Computed values

PtNi7Ge4 (P-3m1) | HSE06 hybrid DFT | formation energy: -0.33 eV/atom
PdCo3SiGe3 (Cm) | r2SCAN+rVV10 | formation energy: -0.14 eV/atom
Cu4AuRh (Pmmm) | r2SCAN meta-GGA | formation energy: 0.02 eV/atom
Ga2Au3Ni3 (Pmmm) | MACE-MPA-0 (machine-learned potential) | formation energy: -0.15 eV/atom
VNbIr2O8 (Pmmm) | DFT (PBEsol) | formation energy: -1.69 eV/atom
SiH4 (I-43m) | DFT-LDA | formation energy: -0.04 eV/atom
ordered Sr2Zn0.5Cd0.5 (P4/nmm) | r2SCAN meta-GGA (remark: doubtful: it includes the strain energy of another functional's geometry) | formation energy: -0.18 eV/atom
Hg5S2Te3 (I-4m2) | PET-OMat-S (machine-learned potential) | formation energy: -0.12 eV/atom
FeRhPd2 (P4/mmm) | DFT (PBEsol) | formation energy: -0.01 eV/atom
C14H12F4At2N2 (P21/c) | r2SCAN+D3(BJ) | formation energy: -0.30 eV/atom
Cd3MgS3Se (Fmm2) | MACE-MPA-0 (machine-learned potential) | formation energy: -0.70 eV/atom
AlLi7 (P-1) | r2SCAN+SOC (remark: doubtful: it includes the strain energy of another functional's geometry) | formation energy: -0.05 eV/atom
Ta3P4 (Immm) | DFT (PBEsol) | formation energy: -0.75 eV/atom
Mo3Nb2Ti (Cmmm) | DFT (PBEsol) | formation energy: -0.11 eV/atom
In2GaAl2P5 (I-4m2) | r2SCAN meta-GGA | formation energy: -0.53 eV/atom
Ag3POTe3 (Cm) | MACE-MPA-0 (machine-learned potential) | formation energy: -0.29 eV/atom
BiIn4Au5 (P3m1) | r2SCAN meta-GGA | formation energy: -0.12 eV/atom
Ga2MgGeO6 (R-3) | DFT (PBEsol) | formation energy: -2.07 eV/atom
Ir8Zr (I4/mmm) | MACE-MPA-0 (machine-learned potential) | formation energy: -0.23 eV/atom
LiRu3Y2 (R-3m) | PET-OMat-S (machine-learned potential) | formation energy: -0.19 eV/atom
BaO4 (C2/c) | r2SCAN meta-GGA | formation energy: -1.15 eV/atom
AlIn5P5Sb (P3m1) | vdW-DF-C09 (remark: doubtful: it includes the strain energy of another functional's geometry) | formation energy: -0.17 eV/atom
KAu2P (I-42d) | DFT (PBEsol) | formation energy: -0.32 eV/atom
Pt2Rh3Ir2 (C2/m) | AM05 (remark: doubtful: it includes the strain energy of another functional's geometry) | formation energy: 0.01 eV/atom